Calculated properties

| crystal | symmetry | theory | perceptual lightness L* | redness (a*) | colour coordinate b* | chroma C* |
|---|---|---|---|---|---|---|
| CuIn5Pd6 | Immm, #71 | r²SCAN | 74 | 14 | 12 | 18 |
| In3Mn2Zr3 | P-62m, #189 | r²SCAN | 76 | 0.00 | 2 | 2 |
| O2Pb | Pnma, #62 | r²SCAN | 54 | 0.00 | -1 | 1 |
| Ag2Au8Bi | C2/m, #12 | r²SCAN | 84 | 4 | 9 | 10 |
| Au2Ni2Y5 | Cmce, #64 | r²SCAN | 78 | -1 | 2 | 2 |
| Ag3As2Sr | C2/m, #12 | r²SCAN | 70 | 1 | -3 | 3 |
| Ir2NiZn3Zr3 | P-62m, #189 | r²SCAN | 80 | -3 | 1 | 3 |
| N2PTi4 | Cmcm, #63 | r²SCAN | 80 | 0.00 | 6 | 6 |
| AgIn14Mg | P4/mmm, #123 | r²SCAN | 96 | 0.00 | 0.00 | 0.00 |
| Ag2Au4Zn | Cmmm, #65 | r²SCAN | 92 | -1 | 19 | 19 |
| B2Fe2Ho | I4/mmm, #139 | r²SCAN | 76 | -3 | 2 | 4 |
| Ni7Ge4 | P-6m2 | r²SCAN | 74 | 0.00 | 7 | 7 |
| S7ScY4 | Cm, #8 | r²SCAN | 48 | -1 | -9 | 9 |
| Au4Sr3Zn7 | C2/m, #12 | r²SCAN | 85 | 2 | 1 | 2 |
| AlMnRu2 | Fm-3m, #225 | r²SCAN | 80 | 1 | -1 | 1 |
| Ga2GePtSr | Imm2, #44 | r²SCAN | 78 | 0.00 | -1 | 1 |
| AgAlAu2 | I4/mmm, #139 | r²SCAN | 85 | 2 | 3 | 4 |
| LaMgGe2 | Pnma | r²SCAN | 74 | 2 | -4 | 5 |
| Sc4Ru3Ag | P4/mmm | r²SCAN | 75 | 4 | 9 | 9 |
| La2N5W2 | P4/mmm, #123 | r²SCAN | 67 | -4 | 2 | 5 |
| CPtSc3 | Pm-3m, #221 | r²SCAN | 72 | 3 | 0.00 | 3 |
| ordered AgTe0.5S1.5 | C2/c, #15 | r²SCAN | 78 | -1 | -2 | 3 |
| La5ScSe6 | C2/m | r²SCAN+rVV10 | 56 | 9 | 19 | 21 |
| AgPd3Sb4Sr2 | P-4m2, #115 | r²SCAN | 70 | 17 | 19 | 26 |